compound	symmetry	method	elastic stiffness constant C$_{44}$ [GPa]	Poisson's ratio (Hill)	longitudinal wave speed c$_L$ in a polycrystal [km s⁻¹]	v$_t$ (polycrystal) [km s⁻¹]	elastic-constant Debye temperature T$_D$ [K]
LiCu3TiTe4	P-43m	HSE06	15.05	0.314	3.229	1.681	190.2